First-principles data

HgSnNP in P-6m2 by PET-MAD-S 1.6 (machine-learned potential) (remark: doubtful: it includes the strain energy of another functional's geometry) => formation energy 1.3 eV/atom
orthorhombic FeCoF4 in Cmmm, No. 65 by SCAN (remark: doubtful: it includes the strain energy of another functional's geometry) => formation energy -2.3 eV/atom
trigonal WNbS2Se2 in P3m1, No. 156 by TPSS (remark: doubtful: it includes the strain energy of another functional's geometry) => formation energy -0.8 eV/atom
hexagonal Zr2Fe3Ge in P63/mmc, No. 194, ferromagnetic order by r2SCAN (remark: doubtful: it includes the strain energy of another functional's geometry) => formation energy -0.4 eV/atom
hexagonal Al2B2N3Sb in P-6m2, No. 187 by optB88-vdW => formation energy 1.9 eV/atom
TiSnS4 in P-3m1 by optB88-vdW => formation energy -1.0 eV/atom
tetragonal Hf2ZrSi2N5 in I4/mmm, No. 139 by PBE => formation energy -0.8 eV/atom
tetragonal HfSi2N4 in I-42d, No. 122 by PBE (remark: doubtful) => formation energy -1.1 eV/atom
CeFeCoP2 in I-4m2 by PBE => formation energy -1.0 eV/atom
InSc2F9 in Cmmm by PET-MAD-S 1.6 (machine-learned potential) => formation energy -3.8 eV/atom
trigonal Cd5HgSe2Te4 in P3m1, No. 156 by PBE+D4 => formation energy -0.4 eV/atom
hexagonal HfTi3AlN3 in P-6m2, No. 187 by PET-OMat-S (machine-learned potential) => formation energy -1.5 eV/atom
tetragonal TaPtGe in P4/nmm, No. 129 by PBEsol => formation energy -0.3 eV/atom
monoclinic In3AsSb2 in Cm, No. 8, P1 chemical order, 50% hetero-pairs by SevenNet-l3i5 (machine-learned potential) => formation energy -0.1 eV/atom
rhombohedral MgSnCSe in R3m, No. 160 by PET-MAD-S 1.6 (machine-learned potential) => formation energy 0.3 eV/atom
Cs2InScBrCl5 in I4mm by PET-OMat-S (machine-learned potential) => formation energy -2.0 eV/atom